Computed values

Q: What does harmonic transition-state theory on optB88-vdW//rev-vdW-DF2 give for the reaction CH2CNC* → CH2C* + CN* on Ru(0001) (remark: the same calculation in rev-vdW-DF2 missed its lab check on barriers)?
A: The log10 of the forward rate constant in s⁻¹ at 200 °C is 9.1, the log10 of the forward rate constant in s⁻¹ at 300 °C is 9.9, the log10 of the forward rate constant in s⁻¹ at 400 °C is 10.4 and the log10 of the reverse rate coefficient in s⁻¹ per surface site at 300 °C, for unit coverages of the reacting species is 1.9.

Q: What does harmonic transition-state theory on optB88-vdW//rev-vdW-DF2 give for the reaction Si(CH3)3(N(CH3)2)* → Si(CH3)3* + N(CH3)2* on Mo(110) (remark: the same calculation in rev-vdW-DF2 missed its lab check on barriers; a lower path, on which other bonds change too, may exist; only an estimate, as no saddle converged)?
A: The log10 of the forward rate constant in s⁻¹ at 200 °C is 1.9, the log10 of the forward rate constant in s⁻¹ at 300 °C is 3.7, the log10 of the forward rate constant in s⁻¹ at 400 °C is 5.0, the log10 of the reverse rate coefficient in s⁻¹ per surface site at 300 °C, for unit coverages of the reacting species is -4.6 and the log10 γ at 300 °C, γ = reaction probability per gas-surface collision is -4.6.

Q: What does harmonic transition-state theory on RPBE//rev-vdW-DF2 give for NH₂* + O* → NH* + OH* on Ir(111)?
A: The log10 of the forward rate constant in site⁻¹ s⁻¹ at 200 °C and unit coverages is 2.9, the log10 of the forward rate constant in site⁻¹ s⁻¹ at 300 °C and unit coverages is 4.7, the log10 of the forward rate constant in site⁻¹ s⁻¹ at 400 °C and unit coverages is 5.9 and the log10 of the reverse rate coefficient in s⁻¹ per surface site at 300 °C, for unit coverages of the reacting species is 4.6.